DFT results

Compound & Symmetry & System & Method & Remark & Result \\
\hline
amorphous In-Zn oxide (In:Zn = 2:1) & - & In atom (bonded to 5 O and 1 H; to 5 O without the defect; 2.22 Å from the defect) at interstitial H (charge -1; as H on metal; nearest metals In at 1.9 Å, In at 2.0 Å, In at 2.2 Å, In at 3.0 Å and Zn at 3.3 Å) & DFT (r2SCAN) & such values missed their lab check, which had only other elements; a learned potential made the glass; usually not the lowest form at this charge; includes a lasting rearrangement of the glass & ¹¹⁵In NQCC (C_Q) 160 MHz; EFG asymmetry parameter η 0.43 \\
alpha-quartz silicon(IV) oxide & - & S-Sn pair (SO–SnSi), charge -1, spin 1/2, about C1 symmetry, nucleus: Si with 4 O at 1.57 to 1.63 Å, 3.37 Å from the atom with the most spin & r2SCAN on HSE06 geometries & - & ∫(ρ↑ − ρ↓) dV over the atom's Voronoi cell 0.002 electrons \\
Al(CH$_{3}$)$_{2}$Cl* dissociation to Al(CH$_{3}$)$_{2}$* + Cl* on the Al/Co termination of CoAl(110), Cl-precovered at 6.6 nm⁻² & - & 0.91 nm² cell & harmonic transition-state theory on optB88-vdW//rev-vdW-DF2 & the same calculation in rev-vdW-DF2 missed its lab check on clean surfaces' barriers; an adsorbed state may be short-lived; the program warned about an electronic state; the layer rearranges into a higher form than its reference, and a lower one may exist; no saddle, and the path may rise further; may be too fast, as any rise to the separated fragments isn't counted & log10(k$_{f}$/s⁻¹) at 200 °C 8.1; log10(k$_{f}$/s⁻¹) at 300 °C 8.9; log10(k$_{f}$/s⁻¹) at 400 °C 9.4 \\
indium monoarsenide (InAs) & F-43m, No. 216 & in biaxial tension in (100), equal strains in the plane, free along its normal & HSE06 on r2SCAN geometries & not checked against measurements & ideal biaxial strength estimated at the r2SCAN peak strain 9.08 GPa \\
aqueous conversion of [MoO(C2O4)(OH)(H2O)2] (distorted octahedral, doublet, ligand bound by 2 carboxyl O) to [MoO(C2O4)(OH)(H2O)] (trigonal bipyramidal, doublet, ligand bound by 2 carboxyl O) & - & balanced by liquid water; ligand, in any protonation state: oxalate & PBE0-D3(BJ)/SMD//B3LYP-D4 with no outer waters & not checked against measurements & standard free energy change ΔG° at 25 °C 3.0 kJ mol⁻¹ \\
S substituting for Si at the coincidence interface of tetragonal WSi2(110) with N-terminated TiN(111) & - & one solute atom per 0.71 nm², matched at 4:9 surface cells, rotated by 0.2°, TiN strained by 1.2% and 0.4% & DFT (r2SCAN) & not checked against measurements; an idealized interface, with no sites tried inside the TiN; the fracture surfaces are metastable & E$_{FS}$^seg, bulk WSi$_{2}$ substitutional site to WSi$_{2}$ fracture surface (negative if bound) -4.35 eV \\
indium monoantimonide (InSb) & F-43m, No. 216 & in shear on (111) along [11-2], other stresses relaxed & DFT (PBEsol) & - & true (Cauchy) shear stress when sheared by 21% 2.20 GPa; true (Cauchy) shear stress when sheared by 24.5% 2.28 GPa; true (Cauchy) shear stress when sheared by 28% 2.26 GPa; true (Cauchy) shear stress when sheared by 31.5% 2.16 GPa \\
ordered GeSe$_{0.25}$S$_{0.75}$ & P-1, No. 2 & Ti-for-Ge substitution (TiGe), an ordered alloy, on the 2i site with 3 S neighbours at a mean 2.44 Å & hybrid DFT (HSE06) & - & nearest-neighbour distance d$_{NN}$ of Ti (neighbour: S), charge +1 2.40 Å; magnitude of the Ti displacement from its lattice site for defect charge +1 0.61 Å; nearest-neighbour distance d$_{NN}$ of Ti (neighbour: S), charge 0 2.51 Å; magnitude of the Ti displacement from its lattice site for defect charge 0 0.62 Å; nearest-neighbour distance d$_{NN}$ of Ti (neighbour: S), charge -2 2.49 Å; magnitude of the Ti displacement from its lattice site for defect charge -2 0.76 Å \\